1. NaAl2S3I (#8), -1.5% biaxial strain in the (001) plane: r2SCAN lattice constant a 12.30 Å, lattice constant b 3.697 Å, lattice constant c 8.050 Å, density 2.734 g/cm³, mean distance to the nearest neighbour 2.355 Å, shortest distance from Na to its first shell of neighbours 2.737 Å
2. HfRhNiCu (#47), +1.6% biaxial strain in the (001) plane: r2SCAN longest distance from Cu to its first shell of neighbours 2.770 Å, strain normal to the (001) plane -1.682 %
3. LaAuO2 (R-3m), at 8 GPa: HISS calculated band gap 3.99 eV
4. RbCaH2F (P4/mmm), +1.6% uniaxial strain along [100], other dimensions held: DSH calculated smallest direct gap 6.179 eV
5. Cu7Si (#225), -1% uniaxial strain along [110]: PBEsol lowest optical phonon at the zone centre (negative if imaginary) 85.34 cm⁻¹
6. Ge5SSe4 (I4/mmm): MACE-MPA-0 (machine-learned potential) volume 22.2 Å³/atom
7. MgCdGe2As4 (#82): PBEsol (remark: doubtful: the gap is so narrow that the bands may be inverted) mean electron mass 0.03 m_e
8. Sn2AsS (#166), -3.6% uniaxial strain along [11-20], other dimensions held: PBEsol density of states within about 0.2 eV of the Fermi level 0.477 states/eV per atom, mean Fermi velocity 7.160 10⁵ m/s, uniaxial stress, positive in tension -3.688 GPa